Simulation summary

According to r2SCAN, a free-standing (110) nanofilm (thickness 2.95 nm) of ruthenium aluminide (RuAl) (Pm-3m, #221) (14 atomic layers thick, top surface covered by an ordered fluorine overlayer at 7.9 atoms nm⁻²) (remark: not checked against measurements; magnetic here, unlike the bulk, perhaps spuriously) has an adsorption energy per F atom (against ½ F2, negative if bound, without zero-point energy) of -3.74 eV.
At the r2SCAN level, a free-standing (111) nanofilm (thickness 0.69 nm) of aluminum (Al) (Fm-3m, #225) (3 atomic layers thick, top surface covered by an ordered fluorine overlayer at 7.3 atoms nm⁻²) (remark: not checked against measurements; partly reconstructed from the ideal cut) shows an adsorption energy per F atom (against ½ F2, negative if bound, without zero-point energy) of -4.27 eV.
At the PBEsol on rescaled r²SCAN geometries level, a free-standing (100) nanofilm (thickness 0.77 nm) of iridium (Ir) (Fm-3m, #225) (4 atomic layers thick, top surface covered by an ordered fluorine overlayer at 6.7 atoms nm⁻²) (remark: not checked against measurements) shows an adsorption energy per F atom (against ½ F2, negative if bound, without zero-point energy) of -2.72 eV.
According to PBEsol, a free-standing (110) nanofilm (thickness 1.2 nm) of cobalt aluminide (CoAl) (Pm-3m, #221) (6 atomic layers thick, top surface covered by an ordered fluorine overlayer at 8.9 atoms nm⁻²) (remark: not checked against measurements) has an adsorption energy per F atom (against ½ F2, negative if bound, without zero-point energy) of -3.72 eV.
According to PBEsol on rescaled r²SCAN geometries, a free-standing (110) nanofilm (thickness 1.13 nm) of cobalt disilicide (CoSi2) (Fm-3m, #225) (6 atomic layers thick, top surface covered by an ordered fluorine overlayer at 5 atoms nm⁻²) (remark: not checked against measurements) has an adsorption energy per F atom (against ½ F2, negative if bound, without zero-point energy) of -3.71 eV.
At the RPBE on rescaled r²SCAN geometries level, a free-standing 0.64 nm thick (0001) film of Ru (P63/mmc) (3 atomic layers, with 7.9 F atoms/nm² adsorbed in an ordered layer on the top face) (remark: not checked against measurements) shows an adsorption energy per F atom (against ½ F2, negative if bound, without zero-point energy) of -2.65 eV.
At the PBEsol on rescaled r²SCAN geometries level, a free-standing 1.02 nm thick (100) film of Al3Sc (Pm-3m) (5 atomic layers, both faces Al-terminated, with 6 F atoms/nm² adsorbed in an ordered layer on the top face) (remark: not checked against measurements) shows an adsorption energy per F atom (against ½ F2, negative if bound, without zero-point energy) of -4.21 eV.
At the PBEsol on rescaled r²SCAN geometries level, a free-standing (110) nanofilm (thickness 1.78 nm) of molybdenum (Mo) (Im-3m, #229) (8 atomic layers thick, top surface covered by an ordered fluorine overlayer at 7.1 atoms nm⁻²) (remark: not checked against measurements) shows an adsorption energy per F atom (against ½ F2, negative if bound, without zero-point energy) of -4.06 eV.
At the r2SCAN level, a free-standing (001) nanofilm (thickness 0.78 nm) of molybdenum disilicide (MoSi2) (I4/mmm, #139) (6 atomic layers, Si termination top and bottom, bulk-truncated d_12(Si–Mo) = 1.29 Å, ordered F adatoms (9.7 nm⁻²) on the top face only) (remark: not checked against measurements) shows an adsorption energy per F atom (against ½ F2, negative if bound, without zero-point energy) of -4.53 eV.
According to r2SCAN, a free-standing 0.74 nm thick (111) film of NiAl (Pm-3m) (9 atomic layers, both faces Al-terminated, with 7.1 F atoms/nm² adsorbed in an ordered layer on the top face) (remark: not checked against measurements) has an adsorption energy per F atom (against ½ F2, negative if bound, without zero-point energy) of -4.55 eV.
According to RPBE on rescaled r²SCAN geometries, a free-standing (111) nanofilm (thickness 1.76 nm) of rhodium (Rh) (Fm-3m, #225) (8 atomic layers thick, top surface covered by an ordered fluorine overlayer at 8 atoms nm⁻²) (remark: not checked against measurements; for the clean film: the relaxation wasn't fully converged) has an adsorption energy per F atom (against ½ F2, negative if bound, without zero-point energy) of -2.16 eV.
According to PBEsol on rescaled r²SCAN geometries, a free-standing (10-10) nanofilm (thickness 1.12 nm) of molybdenum phosphide (MoP) (P-6m2, #187) (asymmetric slab of 8 atomic layers, ordered F adlayer (9.7 atoms/nm²) on the P-terminated top surface) (remark: not checked against measurements) has an adsorption energy per F atom (against ½ F2, negative if bound, without zero-point energy) of -3.27 eV.
At the r2SCAN level, a free-standing (110) nanofilm (thickness 0.57 nm) of copper dialuminide (CuAl2) (I4/mcm, #140) (5-atomic-layer slab with two Al-terminated surfaces, each cleaved 1.35 Å above the underlying Al layer, top side carrying an ordered F adlayer of 4.9 × 10¹⁴ atoms/cm²) (remark: not checked against measurements) shows an adsorption energy per F atom (against ½ F2, negative if bound, without zero-point energy) of -4.85 eV.
According to r2SCAN, a free-standing 0.77 nm thick (100) film of NiSi (Pnma) (12 atomic layers, both faces Si-terminated and cut 0.87 Å above the next Ni layer, with 5.4 F atoms/nm² adsorbed in an ordered layer on the top face) (remark: not checked against measurements) has an adsorption energy per F atom (against ½ F2, negative if bound, without zero-point energy) of -4.40 eV.
According to PBEsol on rescaled r²SCAN geometries, a free-standing (111) nanofilm (thickness 3.1 nm) of copper (Cu) (Fm-3m, #225) (15 atomic layers thick, top surface covered by an ordered fluorine overlayer at 9 atoms nm⁻²) (remark: not checked against measurements) has an adsorption energy per F atom (against ½ F2, negative if bound, without zero-point energy) of -2.70 eV.